amorphous In-Ga-Zn oxide (In:Ga:Zn = 1:1:4), Zn atom (bonded to 4 O at 1.96 to 2.01 Å), defect-free, quenched sample 2 by LAK on r2SCAN geometries (remark: such values missed their lab check; a learned potential made the glass; the sign means little, as η is near 1) => ⁶⁷Zn quadrupole coupling constant (C_Q) 13.0 MHz
amorphous In-Zn-O with In:Zn = 1:1, Zn atom (bonded to 4 O; 3.48 Å from the defect) at an O vacancy holding one H (charge -1; as H on metal; the missing O was bonded to 2 In and 1 Zn; nearest metals In at 1.6 Å, In at 1.8 Å, Zn at 2.3 Å, In at 3.2 Å and In at 3.3 Å) by LAK on r2SCAN geometries (remark: such values missed their lab check; a learned potential made the glass; the structure isn't a minimum in HSE06; it may ionize in a larger cell; metals trap two of the electrons, and in HSE06 such forms are almost never as stable as charge +1) => ⁶⁷Zn quadrupole coupling constant (C_Q) -23.2 MHz
In-Ga-Zn oxide (amorphous, 5:1:6 metal atomic ratio), Zn atom (with a share of the trapped electrons; neighbours O at 1.98, 1.98 and 1.99 Å; nearest metal In at 2.61 Å; 4.49 Å from the defect) at an O vacancy holding one H (charge -1; as H on metal; the missing O was bonded to 1 In, 1 Ga and 1 Zn; nearest metals Ga at 1.6 Å, In at 2.2 Å, Zn at 2.9 Å, In at 3.3 Å and In at 3.5 Å) by r2SCAN meta-GGA (remark: such values missed their lab check; a learned potential made the glass; it may ionize in a larger cell; metals trap two of the electrons, and in HSE06 such forms are almost never as stable as charge +1; the sign means little, as η is near 1) => ⁶⁷Zn quadrupole coupling constant (C_Q) -7.9 MHz, electric field gradient asymmetry parameter 0.67
In-Ga-Zn oxide (amorphous, 1:3:2 metal atomic ratio), Zn atom (bonded to 4 O; 3.42 Å from the defect) at interstitial H (charge -1; as H on metal; nearest metals Zn at 1.8 Å, In at 1.9 Å, Ga at 2.7 Å, In at 3.2 Å and Ga at 3.2 Å) by HSE06 on r2SCAN geometries (remark: such values missed their lab check; a learned potential made the glass; usually not the lowest form at this charge) => ⁶⁷Zn quadrupole coupling constant (C_Q) -23.9 MHz
In-Ga-Zn oxide (amorphous, 4:2:3 metal atomic ratio), Zn atom (bonded to 4 O; 3.16 Å from the defect) at interstitial H (charge +1; as a hydroxyl; nearest metals Zn at 2.3 Å, Zn at 2.6 Å, Zn at 2.7 Å, In at 2.8 Å and In at 2.8 Å) by r2SCAN meta-GGA (remark: such values missed their lab check; a learned potential made the glass) => ⁶⁷Zn quadrupole coupling constant (C_Q) 21.3 MHz, electric field gradient asymmetry parameter 0.61
In-Ga-Zn oxide (amorphous, 1:3:6 metal atomic ratio), Zn atom (bonded to 4 O; 3.59 Å from the defect) at an O vacancy holding two H (charge 0; as two H on metals; the missing O was bonded to 1 Ga and 3 Zn; nearest metals Zn at 2.0 Å, Zn at 2.1 Å, Ga at 2.6 Å, Zn at 2.8 Å and Zn at 3.3 Å) by HSE06 on r2SCAN geometries (remark: such values missed their lab check; a learned potential made the glass) => ⁶⁷Zn quadrupole coupling constant (C_Q) 27.1 MHz
In-Ga-Zn oxide (amorphous, 1:1:2 metal atomic ratio), Zn atom (bonded to 5 O at 1.98 to 2.12 Å), defect-free, quenched sample 6 by LAK on r2SCAN geometries (remark: such values missed their lab check; a learned potential made the glass) => ⁶⁷Zn quadrupole coupling constant (C_Q) 24.8 MHz
amorphous In-Zn-O with In:Zn = 1:3, Zn atom (bonded to 4 O; 2.49 Å from the defect) at interstitial H (charge +1; as a hydroxyl; nearest metals Zn at 2.5 Å, Zn at 2.5 Å, Zn at 2.5 Å, Zn at 2.6 Å and Zn at 2.7 Å) by LAK on r2SCAN geometries (remark: such values missed their lab check; a learned potential made the glass) => ⁶⁷Zn quadrupole coupling constant (C_Q) -23.2 MHz